| crystal | symmetry | functional | remark | result |
|---|---|---|---|---|
| ordered Cd0.75Zn0.25S | P-43m | GGA-PBEsol | without LO-TO splitting | top optical phonon 298 cm⁻¹ |
| RuWO5 | Amm2 | SevenNet-l3i5 (machine-learned potential) | - | shear modulus (Hill average) 66.55 GPa; Young's modulus (Hill average) 177.4 GPa; Poisson's ratio (Hill average) 0.333; longitudinal speed of sound in a polycrystal 6.444 km/s; transverse speed of sound in a polycrystal 3.225 km/s; elastic Debye temperature 452.0 K |